Computed values

## silanol-terminated alpha-cristobalite SiO2 (101) surface, 4.9 OH nm⁻², all single silanols, etch step (*O)SiF3 + H2O(g) → *OH + SiF3(OH)(g) (H2O breaking the last Si-O back bond; once the site has reacted with 2 HF), periodic surface cell, 1.63 nm² in area
r2SCAN+rVV10 results
zero-point vibrational energy correction to the barrier from the adsorbed state: -0.13 eV
ZPE correction to the transition-state energy (vs. separated reactants): 0.00 eV
ZPE correction to E_ads before reaction: 0.12 eV
zero-point energy correction to the reaction energy, from separated reactants to separated products: 0.05 eV

## dissociation of adsorbed SiCl into adsorbed Cl and Si on the Ni-terminated δ-Ni2Si(100) surface (lattice parameters b < a < c)
harmonic transition-state theory on r2SCAN+rVV10//rev-vdW-DF2 results
remark: the same calculation in rev-vdW-DF2 missed its lab check on barriers; the surface itself rearranges; the saddle is mainly another motion than the bond's breaking
log10 of the backward rate constant in site⁻¹ s⁻¹ at 300 °C and unit coverages: 7.8

## amorphous-phase InGaZnO4, Ga atom (neighbours O at 1.84, 1.84 and 1.90 Å; nearest metal Zn at 3.03 Å; 1.73 Å from the defect) with the most spin in its sphere at an O vacancy (charge +1; the missing O was bonded to 1 Ga and 2 Zn; nearest metals Ga at 1.7 Å, Zn at 2.1 Å, Zn at 2.4 Å, Ga at 3.2 Å and Ga at 3.4 Å)
LAK on r2SCAN geometries results
remark: not checked against measurements; a learned potential made the glass; it may ionize in a larger cell; the isotropic part lacks core polarization; this form is never the stable one in HSE06
Fermi contact term of the ⁶⁹Ga nucleus: 2152 MHz
smallest-magnitude principal value of the ⁶⁹Ga hyperfine tensor: 2085 MHz
⁶⁹Ga hyperfine principal value (intermediate in magnitude): 2085 MHz
principal value of A(⁶⁹Ga) with the largest magnitude: 2286 MHz

## monoclinic arsenic telluride, Zn_As, 4i lattice site, nearest-neighbour shell of 6 Te atoms, mean separation 2.88 Å
DD-RSH-CAM results
remark: this method missed its lab check
most positive stable charge: 0.00 e
lowest stable charge state: -1 e

## amorphous In-Ga-Zn-O (In:Ga:Zn = 10:1:1), O atom (bonded to 3 In and 1 Ga at 2.00 to 2.30 Å), quenched, defect-free, sample ID 3
r2SCAN with semicore states results
remark: such values missed their lab check; a learned potential made the glass; the sign means little, as η is near 1
¹⁷O quadrupole coupling constant (C_Q): 0.89 MHz

## gaseous RuF3(NH2)⁻, quartet, anion of: amidotrifluororuthenium
ωB97X-D3(BJ) results
amido ligand spin population (Hirshfeld): 0.20

## isolated neutral Mg–Ar atom pair, lowest electronic state found, positive when Ar carries the partial positive charge
scalar-relativistic r2SCAN results
electric dipole moment at an internuclear distance of 0.9 Å: 3.50 D
electric dipole moment at an internuclear distance of 1 Å: 3.54 D
electric dipole moment at an internuclear distance of 1.1 Å: 3.70 D
electric dipole moment at an internuclear distance of 1.2 Å: 3.96 D
electric dipole moment at an internuclear distance of 1.3 Å: 4.21 D
electric dipole moment at an internuclear distance of 1.4 Å: 4.41 D

## 4H-SiC [P63mc], As on Si's site next to a vacancy of C, on the hexagonal site of C and the hexagonal site of Si, net spin 1 μB at charge +2 and 0 μB at charge +1
DD-r2SCAN results
remark: such values missed their lab check
lattice relaxation energy in charge state +2, starting from the relaxed structure of charge state +1: 0.45 eV
electron–phonon coupling strength (Huang–Rhys factor) in charge state +2, from the geometry of charge state +1: 10
accepting-mode phonon energy ħΩ for charge state +2, along the +2/+1 configuration coordinate: 39 meV
lattice relaxation energy in charge state +1, starting from the relaxed structure of charge state +2: 0.45 eV
electron–phonon coupling strength (Huang–Rhys factor) in charge state +1, from the geometry of charge state +2: 9.6
accepting-mode phonon energy ħΩ for charge state +1, along the +2/+1 configuration coordinate: 40 meV

## aqueous reaction H3PO4 + Sn(OH)2(CH3)(OSn(OH)2(CH3)) → Sn(OH)3(CH3) + Sn(OH)2(CH3)(OP(O)(OH)2), un-ionized molecules at 1 M in pure water, without explicit solvation
ωB97M-V/SMD//B3LYP-D4 results
remark: checked against only a few measurements
Δ_rG(25 °C): -28.2 kJ mol⁻¹
electronic reaction energy: -21.7 kJ mol⁻¹

## isolated neutral Cr–Ir atom pair, lowest-energy state found, zero impact parameter, as a function of c.m. collision energy
scalar-relativistic ωB97M-V results
remark: not checked against measurements
turning-point distance for a collision energy of 300 eV: 0.850 Å
turning-point distance for a collision energy of 1000 eV: 0.640 Å
turning-point distance for a collision energy of 3000 eV: 0.4609 Å

## O adatom overlayer on Rh(111), slab area 1.01 × 10⁻¹⁴ cm² per cell
RPBE//rev-vdW-DF2 results
ΔE_f per adsorbate at 13.9 nm^-2 vs. O2(g), mean: -0.99 eV
ΔE_f per adsorbate at 15.9 nm^-2 vs. O2(g), mean: -0.84 eV

## TiIrSi [Pnma], r2SCAN-optimized geometry with lattice parameters b < a < c
LAK results
ballistic conductance per unit area across the (001) plane: 0.440 ×10¹⁵ S/m²
ballistic conductance per unit area across the (100) plane: 0.362 ×10¹⁵ S/m²
ballistic conductance per unit area across the (010) plane: 0.449 ×10¹⁵ S/m²
ballistic conductance per unit area across the (110) plane: 0.406 ×10¹⁵ S/m²
ballistic conductance per unit area across the (101) plane: 0.421 ×10¹⁵ S/m²
ballistic conductance per unit area across the (011) plane: 0.447 ×10¹⁵ S/m²

## Al2O3(0001) (α phase, clean surface), surface O atom (bonded to 3 Al, and to C of the adsorbate; level with the adsorbate-free surface's top heavy atom) beside intact adsorbed CO2, coverage = 0.73/nm2
r2SCAN on r2SCAN+rVV10 geometries results
Bader charge on O in the ground state: -1.43 e
O Bader charge (core-hole state, incl. hole charge): -0.84 e

## the reaction Pt(MeCp)(CH3)3* → Pt(MeCp)(CH2)(CH3)2* + H* on Pt(111)
harmonic transition-state theory on RPBE//rev-vdW-DF2 results
remark: the reactant is unbound in this method, so this means little
200 °C forward rate constant, log10(k/s⁻¹): 5.5
300 °C forward rate constant, log10(k/s⁻¹): 6.8
400 °C forward rate constant, log10(k/s⁻¹): 7.7

## Ta_1 on W(110)
r2SCAN+rVV10 results
remark: this method missed its lab check on barriers
lowest hopping diffusion barrier: 0.742 eV

## ordered Si0.5Ge0.5 [F-43m], primary Ge recoil, bonded to 4 Si, 144-atom cell at 0 K
r2SCAN molecular dynamics results
remark: not checked against measurements
mean threshold displacement energy (for any lasting damage, over 6 random directions): 19.3 eV
lowest threshold displacement energy (for any lasting damage, of 10 directions tried): 11.4 eV
mean threshold displacement energy (for a Frenkel pair, not necessarily of the struck atom, over 6 random directions): 24.8 eV
lowest threshold displacement energy (for a Frenkel pair, not necessarily of the struck atom, of 10 directions tried): 11.4 eV

## cobalt aluminide (CoAl) [Pm-3m], C bound to the Co vacancy, C neighbouring 1 Co and 4 Al, vacancy creation included, C dissolved from diamond, Co removed to its elemental phase
PBEsol on rescaled r2SCAN geometries results
remark: not checked against measurements; run without spin, though r2SCAN would give the crystal moments
energy of solution ΔE_sol (ZPE not included): 4.25 eV

## the gas-phase dissociation Si(SH)3⁻ → Si(SH)2 + SH⁻
ωB97M-V//ωB97X-D3(BJ) results
remark: not checked against measurements
dissociation energy at 0 K: 1.91 eV

## clean (110) facet of Mo, inhibitor layer of acetylacetone (enol) (bound by Hacac → C5H7O2* + ½ H2), 1.54 nm² of surface per supercell
r2SCAN+rVV10 results
remark: this method missed its lab check on layers' densities and losses; this form may be reached only by further steps
saturation packing density, limited by available sites or by a loss of over 2.0 eV in energy gain relative to the first molecule: 3.3 molecules per nm²

## oxygen-deficient Mg-doped rutile TiO2 (1 Ti-site Mg and 1 O vacancy in 8 f.u.), lowest-energy config. found, fully strained (101) epi film on RuO2, SG P1
GGA-PBEsol results
remark: not checked against measurements; for one orientation of the dopants
elastic strain energy relative to the stress-free state: 23.4 meV per formula unit
average in-plane stress (tensile positive): -5.8 GPa
in-plane strain imposed via the basal lattice parameter (positive = tensile): -3.11 %
ε_in-plane imposed through lattice constant c (tensile strain positive): 4.05 %

## (2×1) Si(001) with H termination everywhere else, band of the twist of SiH2 bonded to Ge and Si (mixed with the rock of SiH3 bonded to Si; wag of SiH2 bonded to Ge and Si; one mode per cell) at the reacting site after the step Si2H6(g) → Si2H5* + H* (at the two atoms of one dimer (bare Si and bare Ge)), computational cell 2.4 nm² in area
r2SCAN+rVV10 results
remark: the product may have lower forms
ν̃_harm: 664 cm⁻¹
harmonic wavenumber after deuteration (H → D): 488 cm⁻¹

## formation of CH3COOH and GeH(OH)2(SiH3) from CH3C(O)OOH and GeH2(OH)(SiH3) in aqueous solution, un-ionized molecules at 1 M in pure water, without explicit solvation
r2SCAN-D4/SMD//B3LYP-D4 results
remark: checked against only a few measurements
Δ_rG(25 °C): -366.0 kJ mol⁻¹

## atomic H adsorbed on GaAs(100)-(2×2), ending in As dimers with one H each, adsorbate loading of 0.78 per nm²
rev-vdW-DF2//r2SCAN+rVV10 results
remark: not checked against measurements; at best metastable, as a reacted form is lower in r2SCAN+rVV10; a bond of the surface opens
ΔE_ads (negative means binding): -1.60 eV
adsorption energy with respect to 1/2 H2(g): 0.83 eV

## reaction Ti(N(CH3)2)3Cp(g) + Si2H6(g) → TiSi2(s) + 3 CH3NCH2(g) + 5/2 C2H4(g) + 2 H2(g)
ωB97M(2) with measured sublimation enthalpies and rev-vdW-DF2's formation energy of the solid results
remark: the same calculation in ωB97M-V missed its lab check
reaction enthalpy at 298 K: 3.12 eV